## rhombohedral HgCdSeTe [R3m], (0001) biaxial strain, ε = +2%
DFT (PBEsol) results
remark: without LO-TO splitting
highest optical phonon frequency at Γ: 166 cm^-1

## BaCd3Te4 [P4/mmm]
rev-vdW-DF2 results
remark: without LO-TO splitting
highest optical phonon frequency at Γ: 163 cm^-1

## orthorhombic MnTi2B2 [Cmmm]
r2SCAN meta-GGA results
remark: without LO-TO splitting
highest optical phonon frequency at Γ: 807 cm^-1

## cubic BiRh4Mn4Sb3 [P-43m]
r2SCAN meta-GGA results
remark: without LO-TO splitting
highest optical phonon frequency at Γ: 212 cm^-1